DFT results

crystal, symmetry, method, result
half-Heusler NbCoSb, F4̄3m, r2SCAN, energy of the cheapest swap of two unlike atoms 0.21 eV
BiInTe, Pnma, HSE06, calculated least direct gap 0.96 eV